Simulation summary

[GGA-PBEsol] ordered MoS1.5Se0.5, two-dimensional (2D) nanosheet, uniaxial ε = +1.5% along the shortest lattice translation (remark: doubtful): E_vac − E_VBM = 5.61 eV